Computed values

cubic SnS2 [Fd-3m, cubic], (001) surface, film 5.3 angstroms in thickness by PBE → mean nearest-neighbour distance 2.498 Å, z_max − z_min of the slab's atomic positions 3.008 Å, separation of the closest pair of atoms 2.484 Å